First-principles data

Task: estimate the PBEsol result for a (110) slab of Ti4CN3 in P4/mmm, no. 123 (6.3 Å film).
Answer: work function φ 3.17 eV

Q: What does PBEsol give for a (100) slab of FeCo in Cmmm, no. 65 (7.0 Å film)?
A: The work function φ is 4.13 eV.

Task: estimate the PBE result for a (11-20) slab of NbZr2HfN4 in P-6m2, no. 187 (6.2 Å film).
Answer: work function φ 3.23 eV

Task: estimate the PBEsol result for a (010) film of PdNiSi2 (about 11 Å thick (on the ordered crystal's own axes), with Sn for the outermost Si).
Answer: work function φ 4.51 eV

Q: What does LDA give for a sheet of MoWS2Te2 in Pm, no. 6 (1 layer)?
A: The work function φ is 5.14 eV.

Task: estimate the r2SCAN result for a (010) slab of Co2Fe2Mn in Imm2, no. 44 (6.9 Å film) (remark: doubtful).
Answer: work function φ 4.60 eV

Task: estimate the vdW-DF-C09 result for the (100) surface of ZrCuSn2 in P4/nmm (6.2 Å film).
Answer: work function φ 4.14 eV

Task: estimate the PBE result for the (110) surface of WGeSi in I4mm (9.3 Å film).
Answer: work function φ 4.37 eV

Task: estimate the PBE result for a (100) slab of TiYSi in P4/nmm, no. 129 (6.1 Å film).
Answer: work function φ 3.52 eV

Q: What does r²SCAN+rVV10 give for a (110) slab of D03 CoFe3 in Fm-3m, no. 225 (4.0 Å film)?
A: The work function φ is 4.74 eV.

Q: What does PBE give for a (010) slab of CuAgS2 in P2_1/c, no. 14 (7.2 Å film)?
A: The work function φ is 5.21 eV.

Q: What does PBEsol give for a (10-10) slab of TaZrC2 in R-3m, no. 166 (5.6 Å film)?
A: The work function φ is 4.12 eV.

Q: What does r2SCAN give for a (110) slab of CuY in Pm-3m, no. 221 (14.5 Å film)?
A: The work function φ is 3.25 eV.

Task: estimate the PW91 result for a (001) slab of NbTa2Ge6 in C222, no. 21 (13.5 Å film).
Answer: work function φ 4.38 eV

Q: What does PBE give for a (010) slab of Pt2GeSi in Pmc2_1, no. 26 (18.2 Å film)?
A: The work function φ is 4.61 eV.

Task: estimate the PBE result for a (111) slab of Ir3Mo in Pm-3m, no. 221 (6.7 Å film).
Answer: work function φ 5.44 eV

Task: estimate the LDA result for the (110) surface of MoGeSi in I4mm (4.6 Å film).
Answer: work function φ 4.50 eV

Task: estimate the LDA result for a sheet of SnVS4 in P2/m, no. 10 (1 layer).
Answer: work function φ 6.16 eV

Q: What does PBE give for a (110) slab of B2 WTa (11.5 Å film)?
A: The work function φ is 4.75 eV.

Task: estimate the PBEsol result for a (11-20) slab of titanium(II) sulfide in P-6m2, no. 187 (9.7 Å film).
Answer: work function φ 3.64 eV

Q: What does RPBE give for the (11-20) surface of ZrTiCS in R3m (8.4 Å film)?
A: The work function φ is 3.26 eV.

Q: What does PBE give for a (001) film of TaC (about 13 Å thick, with Nb for the outermost Ta)?
A: The work function φ is 3.59 eV.

Task: estimate the LDA result for a sheet of KYF2I2 in R3m (2 layers) (remark: doubtful).
Answer: work function φ 6.78 eV

Task: estimate the LDA result for a (110) slab of RuGe in Pm-3m, no. 221 (17.0 Å film).
Answer: work function φ 5.09 eV